Simulation summary

Cd3Mg3S5Se (Pm), neutral vacancy on the Cd sublattice (VCd) (next to 3 S and 1 Se), 24-site supercell
functional: TASK
remark: doubtful: the moment doesn't fit the electron count, so bands are partly filled on this k-mesh
M_tot per cell: 1.789 μB
largest single-site spin moment (m_max): 0.381 μB

CdI2-type SiS2, Nb substituting for Si (NbSi), sublattice concentration 1/9
functional: vdW-DF-cx
remark: doubtful: the moment doesn't fit the electron count, so bands are partly filled on this k-mesh
M_tot per cell: 0.780 μB
largest single-site spin moment (m_max): 0.430 μB

AgRb5O2Te (P4/mmm), Pb substituting for Ag (PbAg), sublattice concentration 1/4
functional: DFT (PBEsol)
M_tot per cell: 1 μB
largest single-site spin moment (m_max): 0.064 μB

Ta2O5 (Pmmn), Cr substituting for Ta (CrTa), x_Cr = 6.25%
functional: mTASK
M_tot per cell: 1.014 μB
largest single-site spin moment (m_max): 1.516 μB

ordered Mg0.5Cd0.25Zn0.25S (I-42m), Bi substituting for Cd (BiCd), sublattice concentration 1/4
functional: r2SCAN meta-GGA
remark: doubtful: the moment doesn't fit the electron count, so bands are partly filled on this k-mesh
M_tot per cell: 0.704 μB
largest single-site spin moment (m_max): 0.222 μB

Na5H4F (R-3m), neutral vacancy on the Na sublattice (VNa) (site 3 of 3), 30-site supercell
functional: DFT (PBEsol)
M_tot per cell: 1 μB
largest single-site spin moment (m_max): 0.129 μB

eulytite (Bi4Si3O12), Ni substituting for Bi (NiBi), sublattice concentration 1/8
functional: r2SCAN meta-GGA
remark: doubtful: the run may have ended in a false, metastable or unconverged electronic or spin state
M_tot per cell: 3 μB

MgRbCl3 (P6_3/mmc), neutral vacancy on the Mg sublattice (VMg), 40-site supercell
functional: r2SCAN+D3(BJ)-ATM
remark: doubtful: the moment doesn't fit the electron count, so bands are partly filled on this k-mesh
M_tot per cell: 1.881 μB
largest single-site spin moment (m_max): 0.271 μB